Computed values

## bilayer of PtSSe (S-Pt-Se from the bottom) on H-MoTe2 midway between AbA BcA and AbA CaB stacking, stacking order: bottom → top, anions: uppercase, in-plane lattices: strained to match
r2SCAN+rVV10 results
remark: not checked against measurements
relative energy vs. AbA BcA stacking: 32.38 meV per unit cell
van der Waals gap (distance between facing atomic planes): 3.300 Å
change in electrostatic potential from the bottom vacuum to the top vacuum: 411.0 mV

## parallel bilayer of ZrS2 on H-MoTe2 in AbA AbC stacking, stacking order: bottom → top, anions: uppercase, in-plane lattices: strained to match
HSE06-D3(BJ) on r2SCAN+rVV10 geometries results
remark: not checked against measurements; sensitive to the layer spacing, which this method didn't relax
relative energy vs. AbA BcA stacking: 138.94 meV per unit cell

## parallel bilayer of MgCl2 on H-MoTe2 in AbA CaB stacking, stacking order: bottom → top, anions: uppercase, in-plane lattices: strained to match
LDA results
remark: not checked against measurements
relative energy vs. AbA BcA stacking: 10.56 meV per unit cell
van der Waals gap (distance between facing atomic planes): 3.381 Å
change in electrostatic potential from the bottom vacuum to the top vacuum: 179.4 mV
rigid-layer shear (C) mode frequency: 13.3 cm^-1
layer-breathing mode (LBM) frequency for rigid layers: 31.3 cm^-1